Relaxed structures from a DFT study of S on O's site in SnO2 (P42/mnm)

They can include metastable forms and reference structures, such as a clean host or a free molecule. Learned potentials proposed many of the starting structures, and made any amorphous part.

A periodic cell (O79SSn40, charge +1, net moment 1 μB), relaxed in HSE06:
120
Lattice="9.5191 -4.7596 -6.4013 -4.7596 -9.5191 6.4013 -9.5191 4.7596 -6.4013" pbc="T T T"
O 0.852 -0.99 -11.211
O 1.499 -3.277 -9.597
O -1.486 -1.486 -9.619
Sn 0.001 -0.003 -9.608
O -3.323 1.452 -9.605
O -3.809 -5.677 -8.001
O -0.913 -3.839 -8.014
O 3.842 -3.829 -8.001
Sn -2.377 -2.379 -8
Sn 2.412 -2.348 -8.004
O -3.841 -0.928 -8.004
O 0.924 -0.92 -8.01
O -5.678 0.929 -7.993
S -3.354 -8.149 -6.401
O -1.404 -6.156 -6.401
O 3.284 -6.215 -6.401
Sn 4.744 -4.775 -6.401
Sn -4.759 -4.749 -6.401
Sn 0.052 -4.709 -6.401
O -3.298 -3.303 -6.401
O 1.484 -3.267 -6.401
O 6.213 -3.329 -6.401
O -6.198 -1.479 -6.401
O -1.452 -1.471 -6.401
Sn -4.76 -0.016 -6.401
Sn -0.012 -0.018 -6.401
O -3.309 1.44 -6.401
O -8.06 1.478 -6.401
O -5.751 -8.678 -4.809
O 3.81 -8.62 -4.792
O -0.874 -8.543 -4.794
Sn -7.157 -7.159 -4.807
Sn 7.033 -7.239 -4.76
Sn 2.38 -7.136 -4.794
O -3.809 -5.678 -4.802
O 0.921 -5.673 -4.787
O 5.644 -5.717 -4.795
O -5.705 -3.869 -4.806
O -0.913 -3.839 -4.788
O 3.842 -3.829 -4.801
Sn -7.137 -2.376 -4.805
Sn -2.377 -2.379 -4.802
Sn 2.412 -2.348 -4.799
O -8.563 -0.886 -4.815
O -3.841 -0.928 -4.798
O 0.924 -0.92 -4.792
O -5.678 0.929 -4.81
Sn -7.123 2.388 -4.81
Sn -2.202 -6.967 -4.665
O -10.914 -1.389 -3.324
O -1.458 -10.944 -3.218
Sn 4.718 -9.554 -3.197
Sn 0.018 -9.515 -3.194
O 1.459 -8.054 -3.192
O 6.179 -8.109 -3.156
O -3.268 -8.039 -3.201
O -6.222 -6.263 -3.211
O 3.299 -6.219 -3.195
Sn -9.502 -4.756 -3.208
Sn -4.801 -4.795 -3.204
Sn 4.75 -4.764 -3.198
Sn 0.06 -4.698 -3.179
O -3.34 -3.35 -3.245
O -8.06 -3.294 -3.209
O 1.499 -3.277 -3.205
O -6.221 -1.459 -3.207
O -1.486 -1.486 -3.184
Sn -4.77 -0.005 -3.203
Sn 0.001 -0.003 -3.194
Sn -9.46 0.062 -3.222
O -3.323 1.452 -3.197
O -1.395 -6.149 -3.077
Sn -11.722 -2.207 -1.736
Sn 2.362 -11.919 -1.594
O 0.929 -10.443 -1.592
O -5.687 -8.615 -1.608
O -0.918 -8.594 -1.599
O 3.814 -8.628 -1.595
Sn -7.158 -7.169 -1.605
Sn -2.402 -7.16 -1.569
Sn 2.382 -7.135 -1.596
O -8.595 -5.684 -1.602
O -3.865 -5.706 -1.605
O 0.957 -5.645 -1.586
O -5.709 -3.86 -1.61
O -10.394 -3.783 -1.607
O -0.92 -3.819 -1.592
Sn -2.487 -2.479 -1.641
Sn -7.139 -2.376 -1.607
Sn 2.396 -2.372 -1.591
O -3.875 -0.958 -1.606
O 0.852 -0.989 -1.591
O -8.598 -0.913 -1.614
O -1.444 -10.954 0
O 3.34 -11.026 0
Sn 0.011 -9.502 0
O -3.321 -8.085 0
O 1.453 -8.046 0
O -6.245 -6.251 0
O -1.468 -6.222 0
O -10.998 -6.149 0
Sn -4.81 -4.804 0
Sn -0.006 -4.757 0
Sn -9.482 -4.746 0
O -3.369 -3.378 0
O -8.05 -3.293 0
O -1.655 -1.609 0
Sn -0.281 -0.285 0
O 0.929 -10.443 1.593
O -5.687 -8.615 1.608
O -0.918 -8.594 1.599
Sn -7.158 -7.169 1.605
Sn -2.402 -7.16 1.569
O -8.595 -5.684 1.602
O -3.865 -5.706 1.605
O -0.92 -3.819 1.592
O -1.458 -10.944 3.218
O -3.268 -8.039 3.201
O -6.222 -6.263 3.211
O -5.751 -8.678 4.809

A periodic cell (O79SSn40, charge +2), relaxed in HSE06:
120
Lattice="9.5191 -4.7596 -6.4013 -4.7596 -9.5191 6.4013 -9.5191 4.7596 -6.4013" pbc="T T T"
O 0.943 -0.891 -11.221
O 1.472 -3.265 -9.601
O -1.42 -1.509 -9.626
O -3.389 1.458 -9.525
O -3.671 -5.467 -8.052
O -0.929 -3.859 -8.004
O 3.851 -3.836 -8
Sn 2.399 -2.363 -8.001
Sn -2.33 -2.337 -8.018
O -3.821 -0.912 -8.003
O 0.953 -0.896 -8.007
O -5.722 0.879 -7.987
S -4.063 -7.591 -6.401
O -5.416 -6.648 -6.401
O -1.43 -6.244 -6.401
O 3.293 -6.239 -6.401
Sn 4.732 -4.781 -6.401
Sn 0.032 -4.736 -6.401
Sn -4.616 -4.599 -6.401
O 1.471 -3.278 -6.401
O -3.26 -3.175 -6.401
O 6.264 -3.235 -6.401
O -6.179 -1.526 -6.401
O -1.405 -1.454 -6.401
Sn -4.76 -0.024 -6.401
O -8.108 1.521 -6.401
O -3.33 1.466 -6.401
O -5.862 -8.779 -4.75
O -0.988 -8.591 -4.816
O 3.787 -8.637 -4.794
Sn 2.359 -7.152 -4.8
Sn 7.055 -7.211 -4.77
O 0.925 -5.671 -4.793
O 5.687 -5.655 -4.805
O -3.671 -5.467 -4.75
O -5.759 -3.939 -4.848
O -0.929 -3.859 -4.798
O 3.851 -3.836 -4.803
Sn -7.162 -2.389 -4.811
Sn 2.399 -2.363 -4.802
Sn -2.33 -2.337 -4.785
O -8.556 -0.878 -4.816
O -3.821 -0.912 -4.799
O 0.953 -0.896 -4.795
O -5.722 0.879 -4.816
Sn -7.119 2.38 -4.808
Sn -7.213 -7.269 -4.696
Sn -2.276 -6.993 -4.686
O -10.894 -1.446 -3.295
O -3.389 1.458 -3.278
O -1.428 -10.984 -3.207
Sn -4.749 -9.518 -3.194
Sn 0.002 -9.521 -3.2
Sn 4.728 -9.519 -3.203
O 1.428 -8.054 -3.194
O -3.315 -8 -3.204
O 6.139 -8.01 -3.171
O -6.193 -6.294 -3.225
O 3.304 -6.268 -3.195
Sn -9.517 -4.761 -3.201
Sn -4.792 -4.759 -3.199
Sn 4.721 -4.798 -3.185
Sn 0.042 -4.716 -3.183
O -8.091 -3.294 -3.207
O 1.472 -3.265 -3.202
O -3.381 -3.25 -3.23
O -6.215 -1.508 -3.206
O -1.42 -1.509 -3.177
Sn -9.477 0.044 -3.218
Sn -4.798 -0.038 -3.216
O -1.375 -6.205 -3.106
Sn 2.306 -12.028 -1.705
Sn -11.795 -2.234 -1.715
O 1.011 -10.445 -1.579
O 3.76 -8.699 -1.553
O -5.694 -8.611 -1.602
O -0.929 -8.636 -1.6
Sn -7.151 -7.149 -1.578
Sn -2.384 -7.146 -1.575
Sn 2.357 -7.149 -1.59
O -8.586 -5.65 -1.601
O -3.841 -5.674 -1.608
O 0.963 -5.637 -1.586
O -5.732 -3.877 -1.607
O -10.508 -3.832 -1.586
O -0.946 -3.846 -1.601
Sn -2.464 -2.452 -1.631
Sn -7.16 -2.392 -1.601
Sn 2.401 -2.38 -1.593
O -8.594 -0.911 -1.608
O -3.832 -0.896 -1.596
O 0.943 -0.891 -1.582
O -1.42 -10.993 0
Sn -4.751 -9.512 0
Sn 0.012 -9.532 0
O -3.312 -8.056 0
O 1.415 -8.045 0
O -10.959 -6.215 0
O -6.221 -6.24 0
O -1.445 -6.233 0
Sn -4.786 -4.787 0
Sn -9.526 -4.745 0
Sn -0.007 -4.748 0
O -8.097 -3.283 0
O -3.383 -3.323 0
O -1.572 -1.622 0
Sn -0.191 -0.288 0
O 1.011 -10.445 1.579
O -5.694 -8.611 1.602
O -0.929 -8.636 1.6
Sn -7.151 -7.149 1.578
Sn -2.384 -7.146 1.575
O -8.586 -5.65 1.601
O -3.841 -5.674 1.608
O -0.945 -3.845 1.601
O -1.428 -10.984 3.207
Sn -4.749 -9.518 3.194
O -3.315 -8.001 3.204
O -6.193 -6.294 3.225
O -5.862 -8.779 4.75

A periodic cell (O79SSn40, charge +4), relaxed in HSE06:
120
Lattice="9.5191 -4.7596 -6.4013 -4.7596 -9.5191 6.4013 -9.5191 4.7596 -6.4013" pbc="T T T"
O 0.837 -1.029 -11.207
O 1.494 -3.262 -9.588
O -1.575 -1.52 -9.615
Sn -0.122 -0.151 -9.599
O -3.275 1.391 -9.611
O -0.873 -3.797 -8.006
O 3.846 -3.821 -7.985
Sn -2.423 -2.433 -7.978
Sn 2.433 -2.327 -8.01
O -3.866 -0.969 -7.989
O 0.91 -0.935 -8.018
O -5.671 0.942 -8.012
O -3.864 -5.767 -7.921
O -1.356 -6.117 -6.566
Sn 0.206 -4.685 -6.494
O 3.244 -6.2 -6.396
Sn 4.748 -4.784 -6.399
Sn -4.928 -4.69 -6.423
O 6.252 -3.377 -6.392
O 1.511 -3.21 -6.377
O -6.2 -1.477 -6.407
O -1.452 -1.492 -6.396
Sn -4.784 -0.001 -6.412
Sn 0.014 -0.012 -6.402
O -3.316 1.447 -6.403
O -8.042 1.498 -6.416
O -3.289 -3.399 -6.348
O -1.056 -8.664 -4.758
O -5.616 -8.598 -4.819
S -2.552 -8.152 -4.797
Sn -7.174 -7.157 -4.802
Sn 2.391 -7.163 -4.799
Sn 7.007 -7.248 -4.795
O 5.608 -5.759 -4.8
O -4.066 -5.658 -4.809
Sn -2.146 -5.726 -4.805
O 0.896 -5.653 -4.805
O -1.042 -3.998 -4.815
O -5.778 -3.798 -4.795
O 3.859 -3.815 -4.798
Sn -7.182 -2.315 -4.801
Sn -2.421 -2.283 -4.798
Sn 2.479 -2.294 -4.796
O -3.867 -0.904 -4.797
O 0.954 -0.894 -4.789
O -8.581 -0.845 -4.816
O -5.679 0.921 -4.801
Sn -7.117 2.356 -4.801
O -3.144 -8.285 -3.343
O -3.291 -3.407 -3.268
O -10.933 -1.377 -3.317
O -1.439 -10.941 -3.221
Sn 4.732 -9.595 -3.21
O 6.195 -8.173 -3.159
O 1.408 -8.035 -3.21
O -6.269 -6.236 -3.204
O 3.253 -6.199 -3.206
Sn 4.75 -4.781 -3.2
Sn -9.512 -4.723 -3.207
Sn -4.931 -4.709 -3.177
O -8.092 -3.267 -3.188
O 1.499 -3.191 -3.213
O -6.216 -1.467 -3.196
O -1.445 -1.484 -3.191
Sn -4.786 0.004 -3.187
Sn -9.492 0.091 -3.24
O -3.304 1.44 -3.189
Sn 0.082 -9.58 -3.13
Sn 0.205 -4.683 -3.117
O -1.344 -6.08 -3.05
Sn -11.773 -2.229 -1.761
O 3.802 -8.61 -1.654
O -3.881 -5.751 -1.687
O -8.555 -0.885 -1.672
Sn 2.378 -11.947 -1.582
O 0.945 -10.464 -1.551
O -5.649 -8.611 -1.63
O -0.911 -8.579 -1.623
Sn -7.152 -7.189 -1.611
Sn -2.329 -7.102 -1.582
Sn 2.375 -7.125 -1.6
O -8.594 -5.684 -1.633
O -5.729 -3.846 -1.555
O -0.861 -3.772 -1.61
Sn -2.448 -2.458 -1.636
Sn -7.15 -2.366 -1.601
Sn 2.431 -2.332 -1.574
O -3.877 -0.977 -1.615
O 0.987 -5.633 -1.543
O -10.505 -3.807 -1.54
O 0.963 -0.849 -1.528
O -3.288 -8.063 -0.053
O 3.257 -10.984 0.007
O -1.436 -10.914 -0.017
Sn 0.023 -9.484 0.016
O 1.454 -8.035 -0.006
O -6.248 -6.257 -0.009
O -10.963 -6.168 0.034
O -1.452 -6.177 -0.008
Sn -9.45 -4.811 -0.04
Sn -4.786 -4.84 -0.006
Sn -0.005 -4.702 0.007
O -3.334 -3.412 -0.037
O -8.134 -3.266 0.014
O -1.617 -1.543 0.001
Sn -0.189 -0.213 0.022
Sn -2.38 -7.146 1.547
O 0.9 -10.448 1.608
O -5.669 -8.618 1.608
O -0.918 -8.57 1.6
Sn -7.146 -7.18 1.603
O -3.862 -5.736 1.592
O -8.59 -5.645 1.609
O -5.695 -3.878 1.596
O -0.927 -3.785 1.585
O -1.446 -10.909 3.234
Sn -4.728 -9.509 3.216
O -3.266 -8.026 3.206
O -6.234 -6.264 3.213
O -5.611 -8.592 4.863

A periodic cell (O79SSn40, charge +5, net moment 1 μB), relaxed in HSE06:
120
Lattice="9.5191 -4.7596 -6.4013 -4.7596 -9.5191 6.4013 -9.5191 4.7596 -6.4013" pbc="T T T"
O 0.964 -1.053 -11.21
O -1.479 -1.449 -9.69
O -3.271 1.423 -9.657
O 1.561 -3.288 -9.613
Sn 0.065 -0.1 -9.603
O -3.854 -5.766 -7.974
O -0.892 -3.826 -8.021
O 3.863 -3.804 -8.015
Sn -2.353 -2.386 -8.009
Sn 2.419 -2.359 -7.979
O -3.808 -0.965 -8.036
O 0.926 -0.949 -7.994
O -5.58 0.898 -7.986
S -4.785 -8.368 -6.401
O -1.533 -6.227 -6.401
O 3.252 -6.177 -6.401
Sn -4.74 -4.734 -6.401
Sn 0.05 -4.725 -6.401
Sn 4.711 -4.735 -6.401
O -3.259 -3.326 -6.401
O 1.5 -3.304 -6.401
O 6.171 -3.257 -6.401
O -6.193 -1.463 -6.401
O -1.458 -1.463 -6.401
Sn -4.673 -0.084 -6.401
Sn -0.042 -0.012 -6.401
O -3.257 1.4 -6.401
O -7.975 1.482 -6.401
O -5.615 -8.496 -5.122
O 3.822 -8.594 -4.784
O -0.977 -8.543 -4.835
Sn 6.947 -7.21 -4.78
Sn 2.381 -7.117 -4.799
Sn -7.305 -7.006 -4.816
O -3.854 -5.766 -4.828
O 0.859 -5.7 -4.788
O 5.599 -5.721 -4.82
O -5.676 -3.859 -4.806
O -0.892 -3.826 -4.782
O 3.863 -3.803 -4.788
Sn -7.112 -2.383 -4.8
Sn -2.353 -2.386 -4.794
Sn 2.419 -2.359 -4.824
O -3.808 -0.965 -4.767
O -8.58 -0.896 -4.794
O 0.926 -0.949 -4.808
O -5.58 0.898 -4.817
Sn -2.216 -6.95 -4.653
Sn -6.893 2.383 -4.735
O -3.313 -8.07 -3.293
O -10.982 -1.309 -3.348
O -1.42 -10.908 -3.156
Sn 4.708 -9.558 -3.193
Sn -0.009 -9.43 -3.208
O 6.238 -8.154 -3.167
O 1.449 -8.022 -3.2
O -6.253 -6.251 -3.242
O 3.285 -6.198 -3.193
Sn -4.811 -4.798 -3.209
Sn 4.769 -4.785 -3.215
Sn -9.528 -4.67 -3.194
Sn 0.081 -4.667 -3.176
O -3.281 -3.395 -3.234
O -8.07 -3.263 -3.201
O 1.561 -3.288 -3.189
O -6.234 -1.438 -3.209
Sn 0.065 -0.1 -3.2
Sn -4.75 -0.025 -3.187
Sn -9.438 0.092 -3.225
O -1.463 -6.068 -3.054
O -1.479 -1.449 -3.112
O -3.272 1.423 -3.146
O -5.66 -8.625 -1.673
Sn 2.626 -2.377 -1.666
Sn -11.735 -2.19 -1.748
Sn 2.215 -11.765 -1.585
O 0.86 -10.315 -1.579
O 3.843 -8.619 -1.596
O -0.982 -8.518 -1.625
Sn -7.156 -7.176 -1.621
Sn -2.492 -7.16 -1.59
Sn 2.407 -7.143 -1.601
O -8.629 -5.682 -1.625
O -3.927 -5.728 -1.611
O 0.939 -5.656 -1.607
O -10.496 -3.783 -1.567
O -5.697 -3.835 -1.617
Sn -2.572 -2.45 -1.621
Sn -7.138 -2.357 -1.603
O 0.964 -1.053 -1.593
O -3.92 -0.962 -1.582
O -8.66 -0.941 -1.613
O -0.767 -3.607 -1.433
O -1.456 -10.924 0
O 3.266 -10.946 0
Sn -0.087 -9.394 0
O -3.362 -8.092 0
O 1.409 -7.973 0
O -6.271 -6.257 0
O -10.93 -6.189 0
O -1.575 -6.215 0
Sn -0.027 -4.981 0
Sn -4.859 -4.801 0
Sn -9.465 -4.734 0
O -3.349 -3.417 0
O -8.055 -3.285 0
Sn 0.095 -1.909 0
O -1.748 -1.396 0
O -0.767 -3.607 1.432
O 0.86 -10.315 1.579
O -0.982 -8.518 1.625
Sn -7.156 -7.176 1.621
Sn -2.492 -7.16 1.59
O -8.629 -5.682 1.625
O -3.927 -5.728 1.611
O -5.66 -8.625 1.672
O -1.42 -10.908 3.156
O -6.253 -6.251 3.242
O -3.314 -8.07 3.293
O -5.615 -8.496 5.122

A periodic cell (O79SSn40, charge +5, net moment 1 μB), relaxed in HSE06:
120
Lattice="9.5191 -4.7596 -6.4013 -4.7596 -9.5191 6.4013 -9.5191 4.7596 -6.4013" pbc="T T T"
O 0.996 -0.982 -11.232
O -1.461 -1.414 -9.713
O 1.557 -3.271 -9.62
Sn 0.097 -0.074 -9.607
O -3.323 1.371 -9.575
O -3.833 -5.746 -7.957
O -0.867 -3.802 -8.026
O 3.876 -3.81 -8.022
Sn 2.423 -2.364 -7.983
Sn -2.293 -2.333 -8.03
O -3.809 -0.979 -8.029
O 0.953 -0.936 -7.999
O -5.623 0.859 -7.977
S -5.084 -7.815 -6.403
O -1.506 -6.205 -6.403
O 3.248 -6.208 -6.403
Sn 4.683 -4.773 -6.403
Sn 0.06 -4.72 -6.403
Sn -4.597 -4.61 -6.403
O -3.172 -3.256 -6.403
O 1.518 -3.309 -6.403
O 6.137 -3.23 -6.403
O -6.175 -1.507 -6.403
O -1.422 -1.423 -6.403
Sn -4.678 -0.092 -6.403
O -3.263 1.396 -6.403
O -8.017 1.519 -6.403
O -5.684 -8.45 -5.149
O -5.71 -3.918 -4.851
O -0.96 -8.562 -4.84
O 3.807 -8.616 -4.774
Sn 6.95 -7.22 -4.778
Sn 2.363 -7.141 -4.798
O -3.833 -5.746 -4.848
O 0.875 -5.697 -4.784
O 5.605 -5.716 -4.817
O -0.868 -3.802 -4.779
O 3.876 -3.81 -4.784
Sn -7.132 -2.396 -4.813
Sn 2.423 -2.364 -4.823
Sn -2.293 -2.333 -4.775
O -3.809 -0.979 -4.776
O -8.568 -0.886 -4.804
O 0.953 -0.936 -4.806
O -5.623 0.858 -4.829
Sn -7.432 -7.116 -4.721
Sn -2.193 -6.962 -4.666
Sn -6.896 2.381 -4.741
O -3.307 -8.043 -3.295
O -6.27 -6.291 -3.272
O -3.293 -3.376 -3.256
O -10.966 -1.309 -3.34
O -1.388 -10.932 -3.155
Sn 4.7 -9.569 -3.181
Sn -0.004 -9.439 -3.213
O 1.445 -8.038 -3.191
O 3.281 -6.245 -3.189
Sn -4.819 -4.81 -3.223
Sn 4.73 -4.835 -3.198
Sn -9.523 -4.68 -3.192
Sn 0.084 -4.664 -3.173
O -8.074 -3.278 -3.213
O 1.557 -3.271 -3.185
O -6.238 -1.485 -3.215
Sn -4.789 -0.075 -3.206
Sn 0.097 -0.074 -3.198
Sn -9.435 0.096 -3.231
O -3.323 1.371 -3.231
O 6.226 -8.136 -3.148
O -1.447 -6.069 -3.064
O -1.461 -1.414 -3.093
Sn 2.087 -11.876 -1.683
O -5.642 -8.613 -1.671
Sn 2.623 -2.378 -1.664
Sn -11.712 -2.203 -1.738
O 0.906 -10.314 -1.559
O 3.81 -8.678 -1.554
O -0.981 -8.533 -1.634
Sn -7.137 -7.181 -1.599
Sn 2.387 -7.156 -1.591
Sn -2.471 -7.138 -1.594
O -8.606 -5.694 -1.631
O -3.928 -5.724 -1.622
O 0.951 -5.646 -1.6
O -5.713 -3.856 -1.63
O -10.48 -3.802 -1.564
Sn -2.569 -2.46 -1.626
Sn -7.156 -2.381 -1.606
O -3.914 -0.956 -1.587
O 0.996 -0.982 -1.573
O -8.644 -0.938 -1.62
O -0.778 -3.603 -1.456
O 3.551 -11.24 -0.002
O -1.435 -10.941 -0.001
Sn -4.763 -9.509 -0.001
Sn -0.106 -9.393 -0.001
O -3.333 -8.074 -0.001
O 1.387 -7.986 -0.001
O -6.253 -6.257 -0.001
O -10.905 -6.216 -0.002
O -1.554 -6.2 -0.001
Sn -0.02 -4.935 -0.001
Sn -9.456 -4.759 -0.001
Sn -4.852 -4.796 -0.001
O -3.36 -3.411 -0.001
O -8.06 -3.302 -0.001
Sn 0.099 -1.813 -0.001
O -1.763 -1.396 -0.001
O -0.778 -3.603 1.452
O 0.905 -10.314 1.556
O -0.981 -8.533 1.631
Sn -7.137 -7.181 1.596
Sn -2.471 -7.138 1.591
O -8.606 -5.694 1.629
O -3.928 -5.724 1.619
O -5.641 -8.613 1.668
O -1.388 -10.932 3.152
O -3.307 -8.043 3.292
O -6.27 -6.291 3.269
O -5.684 -8.45 5.145

A periodic cell (O79SSn40, charge +6), relaxed in HSE06:
120
Lattice="9.5191 -4.7596 -6.4013 -4.7596 -9.5191 6.4013 -9.5191 4.7596 -6.4013" pbc="T T T"
O 0.989 -0.983 -11.23
O -1.461 -1.419 -9.712
O 1.554 -3.273 -9.62
Sn 0.094 -0.078 -9.607
O -3.325 1.372 -9.574
O -3.831 -5.752 -7.959
O -0.874 -3.812 -8.025
O 3.874 -3.813 -8.021
Sn 2.421 -2.366 -7.982
Sn -2.296 -2.336 -8.03
O -3.812 -0.981 -8.029
O 0.951 -0.936 -8.001
O -5.626 0.856 -7.976
S -5.076 -7.822 -6.403
O -1.525 -6.225 -6.403
O 3.242 -6.211 -6.403
Sn 4.681 -4.776 -6.403
Sn 0.057 -4.723 -6.403
Sn -4.596 -4.616 -6.403
O -3.173 -3.261 -6.403
O 1.513 -3.31 -6.403
O 6.142 -3.234 -6.403
O -6.178 -1.513 -6.403
O -1.423 -1.429 -6.403
Sn -4.681 -0.095 -6.403
O -3.263 1.394 -6.403
O -8.02 1.526 -6.403
O -5.673 -8.454 -5.146
O -5.707 -3.926 -4.851
O -0.971 -8.559 -4.839
O 3.805 -8.62 -4.774
Sn 6.946 -7.222 -4.778
Sn 2.36 -7.144 -4.799
O -3.832 -5.752 -4.846
O 0.863 -5.703 -4.787
O 5.603 -5.718 -4.817
O -0.874 -3.812 -4.781
O 3.875 -3.813 -4.784
Sn -7.134 -2.4 -4.813
Sn 2.421 -2.366 -4.823
Sn -2.296 -2.336 -4.776
O -3.812 -0.981 -4.776
O -8.572 -0.886 -4.805
O 0.951 -0.936 -4.804
O -5.626 0.856 -4.83
Sn -7.433 -7.118 -4.721
Sn -2.195 -6.962 -4.658
Sn -6.899 2.379 -4.74
O -3.308 -8.045 -3.297
O -6.273 -6.293 -3.27
O -3.293 -3.378 -3.256
O -10.969 -1.313 -3.343
O -1.394 -10.933 -3.157
Sn 4.698 -9.572 -3.182
Sn -0.008 -9.441 -3.212
O 1.442 -8.039 -3.191
O 3.276 -6.248 -3.189
Sn -4.821 -4.812 -3.222
Sn 4.727 -4.837 -3.197
Sn -9.527 -4.682 -3.192
Sn 0.083 -4.666 -3.172
O -8.078 -3.28 -3.213
O 1.554 -3.273 -3.185
O -6.243 -1.488 -3.215
Sn -4.792 -0.077 -3.207
Sn 0.094 -0.078 -3.198
Sn -9.436 0.094 -3.232
O -3.326 1.372 -3.232
O 6.227 -8.137 -3.148
O -1.45 -6.073 -3.061
O -1.461 -1.419 -3.094
Sn 2.087 -11.877 -1.683
O -5.641 -8.617 -1.676
Sn 2.621 -2.381 -1.664
Sn -11.715 -2.202 -1.746
O 0.902 -10.317 -1.56
O 3.813 -8.686 -1.553
O -0.984 -8.537 -1.633
Sn -7.142 -7.182 -1.599
Sn 2.385 -7.16 -1.591
Sn -2.475 -7.143 -1.592
O -8.615 -5.691 -1.629
O -3.93 -5.727 -1.623
O 0.947 -5.646 -1.599
O -5.714 -3.86 -1.63
O -10.49 -3.8 -1.565
Sn -2.573 -2.463 -1.626
Sn -7.16 -2.385 -1.606
O -3.916 -0.958 -1.587
O 0.989 -0.983 -1.575
O -8.656 -0.943 -1.617
O -0.78 -3.607 -1.456
O 3.558 -11.248 -0.002
O -1.439 -10.944 -0.001
Sn -4.766 -9.513 -0.001
Sn -0.108 -9.397 -0.001
O -3.338 -8.077 -0.001
O 1.387 -7.99 -0.001
O -6.256 -6.262 -0.001
O -10.914 -6.214 -0.001
O -1.559 -6.205 -0.001
Sn -0.027 -4.938 -0.001
Sn -9.464 -4.757 -0.001
Sn -4.854 -4.799 -0.001
O -3.361 -3.415 -0.001
O -8.066 -3.303 -0.001
Sn 0.095 -1.813 -0.001
O -1.764 -1.401 -0.001
O -0.78 -3.607 1.453
O 0.902 -10.317 1.557
O -0.984 -8.537 1.631
Sn -7.142 -7.182 1.596
Sn -2.475 -7.143 1.589
O -8.615 -5.691 1.627
O -3.93 -5.727 1.621
O -5.641 -8.617 1.673
O -1.394 -10.933 3.154
O -3.308 -8.045 3.295
O -6.273 -6.293 3.267
O -5.673 -8.455 5.143

A periodic cell (O79SSn40, charge +4), relaxed in HSE06:
120
Lattice="9.5191 -4.7596 -6.4013 -4.7596 -9.5191 6.4013 -9.5191 4.7596 -6.4013" pbc="T T T"
O 1.054 -1.022 -11.023
O -1.463 -1.445 -9.668
O 1.561 -3.331 -9.586
Sn 0.035 -0.051 -9.557
O -3.274 1.426 -9.646
O -3.862 -5.735 -7.984
O -0.907 -3.853 -8.011
O 3.87 -3.841 -8.007
Sn -2.349 -2.395 -8.007
Sn 2.423 -2.38 -7.975
O -3.793 -0.957 -8.035
O 0.94 -0.939 -7.983
O -5.604 0.86 -7.982
S -4.762 -8.402 -6.403
O -1.551 -6.259 -6.403
O 3.27 -6.202 -6.403
Sn 4.748 -4.765 -6.403
Sn -4.763 -4.723 -6.403
Sn 0.036 -4.74 -6.403
O -3.276 -3.316 -6.403
O 1.492 -3.315 -6.403
O 6.181 -3.26 -6.403
O -6.175 -1.482 -6.403
O -1.449 -1.469 -6.403
Sn -4.668 -0.099 -6.403
Sn -0.02 -0.015 -6.403
O -3.291 1.424 -6.403
O -8.163 1.664 -6.403
O -5.636 -8.475 -5.071
O -1.023 -8.577 -4.833
O 3.808 -8.603 -4.792
Sn 7.018 -7.241 -4.778
Sn 2.374 -7.128 -4.804
Sn -7.267 -7.024 -4.815
O -3.862 -5.735 -4.821
O 0.861 -5.713 -4.801
O 5.663 -5.729 -4.825
O -5.696 -3.851 -4.801
O -0.907 -3.852 -4.794
O 3.87 -3.841 -4.799
Sn -7.133 -2.369 -4.806
Sn -2.349 -2.395 -4.798
Sn 2.423 -2.38 -4.83
O -3.793 -0.957 -4.77
O -8.552 -0.856 -4.832
O 0.939 -0.939 -4.822
O -5.604 0.859 -4.824
Sn -2.271 -6.977 -4.667
Sn -6.919 2.328 -4.711
O -3.341 -8.037 -3.257
O -10.96 -1.378 -3.315
Sn 4.706 -9.541 -3.197
Sn -0.019 -9.447 -3.203
O 6.216 -8.126 -3.161
O 1.423 -8.014 -3.202
O -6.259 -6.235 -3.22
O 3.294 -6.214 -3.202
Sn -4.813 -4.782 -3.207
Sn 4.787 -4.806 -3.227
Sn -9.538 -4.687 -3.201
Sn 0.063 -4.708 -3.18
O -3.303 -3.366 -3.243
O -8.096 -3.254 -3.202
O 1.561 -3.331 -3.219
O -6.225 -1.455 -3.203
Sn 0.035 -0.051 -3.249
Sn -4.732 -0.046 -3.177
Sn -9.456 0.051 -3.224
O -3.274 1.426 -3.16
O -1.376 -10.975 -3.146
O -1.441 -6.138 -3.09
O -1.464 -1.445 -3.138
O 1.054 -1.022 -1.782
Sn 2.6 -2.431 -1.693
Sn -11.79 -2.218 -1.737
Sn 2.252 -11.783 -1.589
O 0.88 -10.332 -1.587
O -5.681 -8.61 -1.634
O -0.989 -8.551 -1.618
O 3.823 -8.611 -1.603
Sn -7.171 -7.156 -1.613
Sn -2.458 -7.137 -1.58
Sn 2.386 -7.128 -1.598
O -8.651 -5.679 -1.613
O -3.903 -5.704 -1.612
O 0.967 -5.616 -1.572
O -10.542 -3.817 -1.571
O -5.711 -3.843 -1.612
O -0.868 -3.757 -1.572
Sn -2.501 -2.481 -1.626
Sn -7.145 -2.368 -1.6
O -8.658 -0.953 -1.603
O -3.856 -0.97 -1.579
O -1.44 -10.953 -0.001
O 3.261 -10.927 -0.002
Sn -0.065 -9.422 -0.001
O -3.357 -8.067 -0.001
O 1.416 -7.994 -0.001
O -11.005 -6.201 -0.001
O -6.273 -6.242 -0.001
O -1.524 -6.21 -0.001
Sn -4.841 -4.791 -0.001
Sn -0.053 -4.83 -0.001
Sn -9.51 -4.737 -0.001
O -3.348 -3.396 -0.001
O -8.084 -3.291 -0.001
O -1.619 -1.53 -0.001
Sn 0.289 -1.332 -0.001
O 0.88 -10.332 1.585
O -5.681 -8.61 1.631
O -0.989 -8.551 1.615
Sn -7.171 -7.156 1.61
Sn -2.458 -7.137 1.577
O -8.651 -5.678 1.611
O -3.903 -5.704 1.609
O -0.868 -3.757 1.569
O -1.376 -10.975 3.143
O -6.258 -6.235 3.217
O -3.341 -8.037 3.255
O -5.636 -8.475 5.069
